{"formula": "LaRhGe", "case": "(11-20)-cut slab, ~8 Å thick, indexed on the ordered crystal's axes, outermost Ge replaced by Si", "xc": "r2SCAN meta-GGA", "electronic DOS in a window of about ±0.2 eV centered on the Fermi energy [states/eV per atom]": 0.566}
{"formula": "TiNb2Zn6", "sg": "P6/mmm, No. 191", "case": "(10-10) facet, 6.3-Å-thick slab", "xc": "WC", "electronic DOS in a window of about ±0.2 eV centered on the Fermi energy [states/eV per atom]": 1.040}
{"formula": "In8PAs7", "sg": "Amm2, No. 38", "case": "Hg substituting for In (site 3 of 5), site fraction 1/16", "xc": "HSE06 hybrid DFT", "theoretical width of the largest electronic gap close to EF [eV]": 0.275, "theoretical gap between the highest occupied and lowest unoccupied levels [eV]": 0.000}
{"formula": "V6GaN", "sg": "R-3, No. 148", "xc": "SevenNet-0 (machine-learned potential)", "V/N [A^3/atom]": 12.8}
{"formula": "Co2Sb3", "sg": "R-3c, No. 167", "case": "(10-11) facet, 5.2-Å-thick slab", "xc": "v2-sregTM", "work function φ [eV]": 4.54}
{"formula": "B6C", "sg": "R-3m, No. 166", "case": "Ga substituting for B (next to 1 C), site fraction 1/48", "xc": "r2SCAN meta-GGA", "substitution energy E_sub [eV]": 3.62}
{"formula": "Ta16Ru2C9", "sg": "R3m, No. 160", "case": "distant dopant pair", "xc": "r2SCAN meta-GGA", "electronic DOS in a window of about ±0.4 eV centered on the Fermi energy [states/eV per atom]": 0.392, "pair interaction energy (negative = attractive) [eV]": -0.004}
{"formula": "ZrMnGa5", "sg": "P4/mmm, No. 123", "case": "neutral Mn vacancy, supercell size: 28 atoms", "xc": "DFT (PBEsol)", "remark": "doubtful", "electronic DOS in a window of about ±0.4 eV centered on the Fermi energy [states/eV per atom]": 0.441, "spin polarisation in the vicinity of the Fermi level [%]": -6.54, "total magnetization of the cell [μB]": 1.934, "largest atomic spin magnetic moment [μB]": 1.320}
{"formula": "CoCuSn6", "sg": "R-3, No. 148", "case": "(10-10) facet, 7.0-Å-thick slab", "xc": "r2SCAN meta-GGA", "electronic DOS in a window of about ±0.2 eV centered on the Fermi energy [states/eV per atom]": 0.451}
{"formula": "RuAsO4", "sg": "I41md, No. 109", "xc": "OFR2", "electronic DOS in a window of about ±0.4 eV centered on the Fermi energy [states/eV per atom]": 0.384}
{"formula": "MgZrRhIn", "sg": "F-43m, No. 216", "case": "Hf substituting for Zr, site fraction 1/16", "xc": "SOGGA", "remark": "doubtful: it includes the strain energy of another functional's geometry", "substitution energy E_sub [eV]": 0.23}
{"formula": "CoNi3", "sg": "I4/mmm, No. 139", "xc": "PBEsol+DMFT", "largest long-lived d-shell local moment in the paramagnetic state [μB]": 1.372, "max. d-shell μ_inst [μB]": 1.782, "mass enhancement m*/m": 2.890}